First-principles data

compound  symmetry  case  functional  remark  result
single Nb adatom on TiN(111) with 1 ML of O occupying the sites of the next N layer  -  -  transition-state theory on RPBE with r²SCAN+rVV10's prefactor  the same calculation in r2SCAN+rVV10 missed its lab check on barriers; an idealized termination  rate per path of hopping in the easiest direction (25 °C) 1.3e-13 s⁻¹; rate per path of hopping in the easiest direction (100 °C) 2e-08 s⁻¹; rate per path of hopping in the easiest direction (250 °C) 0.016 s⁻¹; rate per path of hopping in the easiest direction (400 °C) 31 s⁻¹
S_O defect near the amorphous Al2O3/1L MoS2 interface  -  at a depth of 3.6 Å in amorphous Al2O3 from interface 1, 3-fold coordinated by Al  TASK  one site in one model; a metastable level in HSE06; includes a wider rearrangement of the stack; not converged with the cell's size; the same calculation in HSE06 missed its lab check  transition level above valence band of monolayer MoS2 (+2/+1) 0.71 eV
magnesia  -  C_i defect, q = +4, n_def = 1 × 10²⁰ cm⁻³, no scattering by free carriers  PBEsol (partly with r²SCAN force constants) + T-matrix and Boltzmann transport  the same calculation in r2SCAN missed its lab check on dopants that give free carriers; the defect's scattering is probably a little low  lattice thermal conductivity at 300 K (with only the defect's force-constant change, as if it had no mass) 32.5 W/(m K)
gallium zinc oxide (amorphous, 5 Ga per 1 Zn)  -  Zn atom (with a share of the trapped electrons; neighbours O at 1.95, 2.08 and 2.39 Å; nearest metal Ga at 2.36 Å; 2.25 Å from the defect) at interstitial H (charge -1; as a hydroxyl; nearest metals Zn at 2.2 Å, Ga at 2.6 Å, Ga at 2.7 Å, Ga at 2.8 Å and Ga at 2.9 Å)  LAK ΔSCF on r²SCAN geometries  not checked against measurements; a learned potential made the glass; metals trap two of the electrons; includes a lasting rearrangement of the glass; without the cell's charged background, about 0.2 eV higher per unit of positive charge  core-level Zn 2p binding-energy shift (relative to its element's mean in the defect-free film) 0.26 eV
gaseous Re(O)Me  -  name: methyloxorhenium  binary-encounter-Bethe (BEB) theory on G0W0 levels//ωB97X-D3(BJ)  not checked against measurements  peak total electron-impact ionization cross section 11.0 Å²; electron energy at the peak of the ionization cross section 72 eV
decomposition of surface-bound H2O to surface-bound OH and H on Mo(321) with 10.8 coadsorbed F atoms per nm²  -  lateral cell area: 1.11 nm²  RPBE//rev-vdW-DF2  the barrier may be too high, as the path starts above the reactants' lowest state; the layer rearranges into a higher form than its reference, and a lower one may exist  activation barrier from the adsorbed reactant 0.92 eV; reverse activation barrier from the separately adsorbed products 1.40 eV; energy of the transition state relative to the gas-phase reactant 0.95 eV
H/Si(110) (H-capped everywhere but the reacting site)  -  band of the Ge-Cl stretch of Cl bonded to Ge (one mode per cell) at the reacting site after the step SiHCl3(g) → SiHCl2* + Cl* (at two bonded surface atoms (bare Ge and bare Ge)), A_cell = 1.3 nm²  PBEsol  not checked against measurements; the product may have lower forms  infrared intensity (per cell, field normal to the surface) 3.2 km/mol
gallium zinc oxide (amorphous, 1 Ga per 2 Zn)  -  Zn atom (bonded to 4 O; 2.83 Å from the defect) at interstitial H (charge -1; as a hydroxyl; nearest metals Ga at 2.4 Å, Ga at 2.6 Å, Zn at 2.6 Å, Zn at 2.8 Å and Zn at 3.0 Å)  LAK on r²SCAN geometries  such values missed their lab check; a learned potential made the glass; metals trap two of the electrons, and in HSE06 such forms are almost never as stable as charge +1  quadrupole coupling C_Q of ⁶⁷Zn -16.9 MHz
orthorhombic antipolar HfO2 (space group No. 61, Pbca) containing yttrium on 6.25% of its cation sites and charge-balancing oxygen vacancies on 1.56% of its O sites  -  on a (001) polar-phase template at 0% epitaxial strain, in its own energetically favored orientation, one Hf30Y2O63 quasirandom configuration  LDA  not checked against measurements  shortest edge of the pseudocubic cell 4.993 Å; middle edge of the pseudocubic cell 5.016 Å; longest edge of the pseudocubic cell 5.194 Å
Zr  P63/mmc  Zn migration by the vacancy mechanism, on Zr's site, paired with a vacancy of Zr  r2SCAN  -  magnetic moment of Zn (in the lowest state) 0.01 μB; relaxation volume (in the lowest state) -19.9 Å³; shortest Zn-Zr distance (in the lowest state) 3.06 Å
InAlP2 (space group P-4m2) in which Si replaces 6.25% of the In atoms (6.8×10²⁰ cm⁻³)  -  neutral dopants arranged periodically in an ordered alloy, fixed undoped r2SCAN cell, without spin-orbit interaction  TASK on r²SCAN geometries  the same calculation in HSE06 missed its lab check  optical effective mass along c (undoped host with as many electrons in rigid bands) 0.373 m_e; optical effective mass perpendicular to c (undoped host with as many electrons in rigid bands) 0.539 m_e
non-polar orthorhombic (Pbcn) HfO2 with Mg on 6.25% of the cation sites and Ta on 12.5% of the cation sites  -  stress-free, one quasi-random Hf26Ta4Mg2O64 cell  r²SCAN+rVV10  -  effective coordination number of O 2.9; mean bond length of O 2.063 Å